antifluorite Li2O, (311) slab, 13.8 Å thick film by HISS (remark: doubtful: it includes the strain energy of another functional's geometry) => surface energy 1.6 J/m2
ordered Mg0.75Zn0.25Cu2 [Cm], Pt_{Cu} center (site 3 of 4), 1 in every 24 substituted by DFT-LDA (remark: doubtful: it includes the strain energy of another functional's geometry) => substitution energy -1.0 eV
ZrTa2WC4 [I-4m2], (100) slab, 11.2 Å thick film by r²SCAN => mean distance to the nearest neighbour 2.156 Å, distance between the film's outermost nuclei 9.147 Å, shortest distance between two atoms 2.051 Å
Fr3CsH4O4 [P1] by HSE => volume 21 Å³/atom
Cu2GeSeTe2 [Imm2], (010) slab, 12.3 Å thick film by SCAN+rVV10 => work function 4.9 eV
H3OBr [R3m], 2D sheet, number of layers: 1 by r²SCAN+D3(BJ) => mean electron effective mass 0.52 m_e
Pd6SnTe2 [I4mm], (100) slab, 8.0 Å thick film by HSE12s (remark: doubtful: it includes the strain energy of another functional's geometry) => surface energy 0.9 J/m2
Ti2Rh [I4/mmm], Au_{Ti} center, 1 in every 18 substituted by rMS-RPBEl (remark: doubtful: it includes the strain energy of another functional's geometry) => substitution energy 0.8 eV
TaNb5 [F-43m] by optB88-vdW => volume 19 Å³/atom
SrGaF5 [C2/c] by r²SCAN => mean electron effective mass 0.58 m_e
CaS2O6, 2D sheet by r²SCAN+D3(BJ) => electron affinity 2.0 eV
PtSTe [P21/m], (001) surface, 13.4 Å film by GGA-PBEsol => work function 4.7 eV
Ta3Mo8 [C2/m] by EAM (force field) => volume 16 Å³/atom
SrCd2Ge2 [I4/mmm], (100) slab, 4.5 Å thick film by HSE => work function 3.2 eV
AgCoCl3 [Cmc2_1], 2D sheet, number of layers: 1 by r²SCAN+D3(BJ) (remark: not the ground state) => electron affinity 5.1 eV
Mg3Hf3Zr [P6_3/m], neutral Zr_{Mg} center, 28-atom host supercell, chemical potentials taken from the elemental phases by SCAN+rVV10 (remark: doubtful: it includes the strain energy of another functional's geometry) => formation energy -0.2 eV